Computed values

Compound; Space group; System; Functional; Remark; Result
LiYCu2P2(10-10); #164; 10.2 Å thick layer; BEEF-vdW; -; density of states N(E) averaged over approximately E_F ± 0.2 eV 0.116 states/eV per atom
PdGeSe; #29; -; r2SCAN meta-GGA; -; "D_calc 7.621 g/cc; average nearest-neighbour interatomic distance 2.466 Å; unit-cell edge length a 6.067 Å; b-axis length 6.141 Å; c-axis lattice parameter 6.036 Å; average distance from Se to its 4 nearest neighbors 2.557 Å"
Bi2S3O12; #15; point defect P_O (site 3 of 6), 1/24 substitution; DFT (PBEsol); -; "total spin magnetic moment of the cell 1 Bohr magnetons; maximum local spin moment 0.403 Bohr magnetons"
Nb2Fe3Co; #166; point defect Au_Co, 1/4 substitution; OFR2; doubtful: it includes the strain energy of another functional's geometry; substitutional energy 0.81 eV